DFT results

compound & symmetry & case & method & hole mass (harmonic mean over directions) [m_e] \\
\hline
SnSSe & C2/m, monoclinic & atomically thin sheet, 1 ML & PBE+D3(BJ) & 0.498 \\